Computed values

Formula & Case & Method & Remark & Energy above the polar orthorhombic phase (Pca2_1) [meV per formula unit] \\
\hline
monoclinic (P21/c) HfO2 with Sc on 9.38% of the cation sites and P on 9.38% of the cation sites & stress-free, one quasi-random Hf26Sc3P3O64 cell & r2SCAN+rVV10 & not checked against measurements & -31.3 \\
Ga:Hf$_{0.25}$Zr$_{0.75}$O$_2$ in the antipolar Pbca phase, 6.25 cation% Ga, with compensating V_O on 1.56% of O sites & 0 GPa, Zr$_{23}$Hf$_7$Ga$_2$O$_{63}$ quasirandom supercell, single configuration & HSE06 on r2SCAN+rVV10 geometries & not checked against measurements & 8.6 \\